Calculations on gaseous MoOCl(OiPr) (name: chloro(isopropoxo)oxomolybdenum) with PBE0-D3(BJ)//ωB97X-D3(BJ) (remark: the singlet is spin-contaminated, so the true gap may differ much) yield a relative electronic energy of the singlet (triplet = 0) of 0.24 eV.
With r²SCAN+rVV10, we obtain for wurtzite AlN with B on 8.33% of the cation sites ((0001) film at -3% biaxial strain, one quasi-random Al44B4N48 cell, uniform polarization reversal through the layered hexagonal structure) (remark: this method missed its lab check; real films switch at far lower fields) an intrinsic E_c from the steepest slope of the path (forward) of 52.6 MV/cm and a theoretical intrinsic coercivity from the steepest slope of the polarization-reversal path, backward of 53.0 MV/cm.
Calculations on a Si atom (bonded to 4 C at 1.78 to 1.90 Å; bonded to the added C; 5.1 Å into the 4H-SiC from the interface) at interstitial C (charge 0; spin moment 2 μB; 6.4 Å into the 4H-SiC from the interface) in a stack of SiO₂ on a 4H-SiC(11-20) substrate with HSE06 ΔSCF (remark: atoms' shifts narrowly missed their lab check; one small model of the interface; the mean of any spin-split line; the frozen core made Si's shifts 12% too large in test molecules) yield a change in the same atom's Si 2p binding energy on introducing the defect of -0.36 eV.
Calculations on gaseous Ge(nPr)Cl3 with PBE0-D3(BJ) yield a Ge-L bond length (L bound through C) of 1.929 Å, a Ge-L bond length (L bound through Cl) of 2.135 Å, an IAO charge on the central Ge of 1.04 e and a Bader partial charge on the Ge centre of 1.84 e.
Calculations on a Ga atom (bonded to 4 O; 3.40 Å from the defect) at interstitial H (charge +1; as a hydroxyl; nearest metals In at 2.4 Å, In at 2.6 Å, Ga at 2.9 Å, Ga at 3.0 Å and Zn at 3.2 Å) in reduced-density amorphous InGaZnO₄ (ρ = 5.24 g cm⁻³) with DFT-r2SCAN (remark: such values missed their lab check; a learned potential made the glass) yield a ⁷¹Ga NMR quadrupolar coupling parameter C_Q of 23.9 MHz and an EFG tensor asymmetry of 0.88.
With optB88-vdW on rev-vdW-DF2 geometries, we obtain for an ordered monolayer of the phosphonic acid C12H11O3P (R-PO(OH)2 → RPO3H* + ½ H2, R = biphenyl-4-yl) on clean Mo(110) (remark: not checked against measurements; a small difference, which magnifies errors) an energy change per molecule added on taking the packing density from 3.58 to 4.09 per nm² (negative if energy is released) of -3.6 eV and an energy change per molecule added on taking the packing density from 4.09 to 4.77 per nm² (negative if energy is released) of -5.7 eV.
With r²SCAN-D4//ωB97X-D3(BJ), we obtain for the gas-phase dissociative ionization e⁻ + BH2 → BH + H⁺ + 2 e⁻ (remark: not checked against measurements) a thermochemical threshold at 0 K of 17.53 eV.
Calculations on the gas-phase dissociative electron attachment e⁻ + Hf(NHMe)(OMe)3 → Hf(OMe)3 + NHMe⁻ with B2GP-PLYP-D3(BJ)//ωB97X-D3(BJ) (remark: not checked against measurements) yield a thermochemical threshold at 0 K of 3.83 eV.
With r²SCAN+SOC, we obtain for LaNiSn₂ (Cmcm) (r2SCAN structure, axes a < c < b) a resistivity–mean free path product for transport along a, constant-λ approximation of 16.7 ×10⁻¹⁶ Ω m², a b-axis ρ₀λ figure of merit in the constant-mean-free-path approximation of 24.6 ×10⁻¹⁶ Ω m², a ρ₀λ product along c (constant mean free path approximation) of 15.7 ×10⁻¹⁶ Ω m² and a resistivity times electron mean free path (same λ for all states, from the directional mean of the conductivity) of 18.3 ×10⁻¹⁶ Ω m².
Calculations on a monovacancy in cubic diamond (C) (charge -1, spin 3/2, about Td symmetry, nucleus: C with 4 C at 1.54 to 1.55 Å, 2.44 Å from the atom with the most spin, mean of 12 alike) with DFT-HSE06 yield a ¹³C hyperfine A-tensor eigenvalue closest to zero of 9.10 MHz, a principal ¹³C hyperfine coupling constant of intermediate magnitude of 9.18 MHz, an A(¹³C) principal value (largest in magnitude) of 13.5 MHz and a core-polarization correction to the ¹³C Fermi-contact hyperfine coupling of -1.27 MHz.
Calculations on a Cr atom (bonded to 2 O and 2 Cl) of gaseous dichlorodioxochromium (CrO2Cl2) (isolated molecule) with RPBE ΔSCF on r²SCAN+rVV10 geometries (remark: functionals disagree widely; less sure for a transition metal in a compound) yield a Cr 2p3/2 binding energy shift relative to Cr bonded to 6 C in gas-phase Cr(CO)₆ of 4.68 eV.
With rev-vdW-DF2, we obtain for surface-bound CO on the mixed Ru/Si-terminated (110) plane of RuSi with the CsCl crystal structure (0.97 nm² cell) a surface work function at 1.0 adsorbates/nm² of 5.28 eV, a mean atoms-in-molecules (Bader) net charge per adsorbate at 1.0 per square nanometre of -0.20 e, a surface work function at 4.1 adsorbates/nm² of 5.64 eV, a mean atoms-in-molecules (Bader) net charge per adsorbate at 4.1 per square nanometre of -0.19 e, a surface work function at 6.2 adsorbates/nm² of 5.67 eV and a mean atoms-in-molecules (Bader) net charge per adsorbate at 6.2 per square nanometre of -0.19 e.
With r²SCAN on r²SCAN+rVV10 geometries, we obtain for a C atom (bonded to 3 H and C; one of 10 alike) of gaseous bis(pentamethylcyclopentadienyl)strontium (Sr(C5Me5)2) (isolated molecule) a Q_Bader of C (ground state) of -0.01 e, a q_Bader(C) with the core hole (hole charge included) of -1.12 e and an initial-state C 1s CLS range over like atoms (max − min) of 0.24 eV.
Calculations on dissociation of adsorbed Rh(cyclo[CCHCHCHCH])(C₂H₄)₂ into Rh(C₂H₄)₂* and cyclo[CCHCHCHCH]* on Rh(111) with harmonic transition-state theory on r²SCAN+rVV10//rev-vdW-DF2 (remark: the same calculation in rev-vdW-DF2 missed its lab check on barriers; the saddle has no imaginary mode on a rigid slab; the slab's lower magnetic state isn't used) yield a log10(k_1/s⁻¹), forward step, T = 200 °C of 6.2, a log10(k_1/s⁻¹), forward step, T = 300 °C of 7.4, a log10(k_1/s⁻¹), forward step, T = 400 °C of 8.2 and a base-10 logarithm of the per-site reverse rate constant in s⁻¹ at 300 °C and unit coverages of 10.8.
Calculations on the etch step (*Ge)(*GeH)(*Si)SiH + H2O(g) + H2O(g) → (*Ge)(*GeH)(*Si)Si(OH) + H2(g) + H2O(g) (H2O replacing H, with a second H2O as the proton's relay) on Si₀.₅Ge₀.₅(100)-(2×1) with its dimer atoms each bearing one H (at a site where one Si atom starts bonded to H at 1.49, Si at 2.36, Ge at 2.40, Ge at 2.45 Å, 1.22 nm² cell) with r²SCAN+rVV10 (remark: one random arrangement of the alloy) yield a minimum possible magnitude of the TS imaginary frequency of 603 cm^-1.
With scalar-relativistic CCSD(T), we obtain for an isolated neutral Cr–Rb atom pair (lowest electronic state found, head-on collision, by centre-of-mass energy) (remark: not checked against measurements; less sure, as one determinant describes the pair poorly) a minimum approach distance at an energy of 1 eV of 2.225 Å and a minimum approach distance at an energy of 100 eV of 1.050 Å.